[r²SCAN+rVV10] clean (010)-oriented α-MoO3 slab, ligand transfer O* + CCl4 → O-CCl3* + Cl*, which hands Cl to a top Mo atom (originally bonded to 6 O), cell area 1.29 nm² (remark: the slab may be too thin): d_Cl-Mo (new bond, product) = 2.31 Å, d_C-O (new bond, product) = 1.37 Å